Computed values

PBEsol predicts that vanadium-site molybdenum (12-fold site) in V₅Sb₄ (I4/m, no. 87) (1 in 15) has a density of states within about 0.4 eV of the Fermi level of 0.693 states/eV per atom. PBEsol predicts that nitrogen-site carbon (next to 3 Mg, 2 Ta and 1 Ti) in Mg₄Ta₃TiN₈ (R3̄m, no. 166) (1 in 16) has a density of states within about 0.4 eV of the Fermi level of 0.255 states/eV per atom. SOGGA11 gives URh₂Ge₂ (Cmme, no. 67) (remark: not the ground state) a density of states within about 0.4 eV of the Fermi level of 1.623 states/eV per atom, a spin polarisation near the Fermi level of 58.77 % and a largest spin moment on one atom of 1.736 μB. HSE06 gives titanium-site tungsten in r-TiAl₂ (1 in 8) a density of states within about 0.4 eV of the Fermi level of 0.369 states/eV per atom. HSE06 predicts that the neutral strontium vacancy in Sr₂Cu₄GeP₃ (P4̄m2, no. 115) (40-atom cell) has a density of states within about 0.4 eV of the Fermi level of 0.277 states/eV per atom. HSE06 predicts that calcium-site hafnium in Ca₃InO (Pm3̄m, no. 221) (1 in 21) has a density of states within about 0.4 eV of the Fermi level of 0.359 states/eV per atom. rVV10 gives silicon-site tin (next to 2 Co, 2 Ni and 6 Si) in RuCo₂Ni₂Si₁₀ (I4/mmm, no. 139) (5% Sn) (remark: doubtful: the cells may differ in a second way, such as a distortion that only some of them made, so their differences needn't come from the stated change) a density of states within about 0.4 eV of the Fermi level of 0.306 states/eV per atom. r²SCAN gives Sb substituting for Bi (11-fold site) in a sheet of CuBi (1 in 16) (remark: doubtful) a density of states within about 0.4 eV of the Fermi level of 0.315 states/eV per atom.